With DFT-r2SCAN, we obtain for TaN [P-6m2] (WC-type structure, in shear on (11-22) along [11-2-3], other stresses relaxed) a Cauchy shear stress at 1.4% shear strain of 4.15 GPa, a Cauchy shear stress at 3.5% shear strain of 10.3 GPa, a Cauchy shear stress at 7% shear strain of 20.3 GPa, a Cauchy shear stress at 10.5% shear strain of 29.6 GPa, a Cauchy shear stress at 14% shear strain of 37.9 GPa and a Cauchy shear stress at 17.5% shear strain of 44.7 GPa.
With r²SCAN-D4/SMD//B3LYP-D4, we obtain for H3O⁺-assisted cleavage of the Si–O bond by H3PO4 in water for the SiF3-OSi(OH)3 cluster model of SiO2 (reactants plus 3 explicit H2O, preformed etchant complex conc. 1 M, associative mechanism) (remark: this method missed its lab check; the change with temperature is unreliable) a base-10 logarithm of the per-bond Eyring rate in s⁻¹ at 80 °C and a pre-associated etchant concentration of 1 mol L⁻¹ of 4.2 and a base-10 logarithm of the per-bond Eyring rate in s⁻¹ at 160 °C and a pre-associated etchant concentration of 1 mol L⁻¹ of 3.7.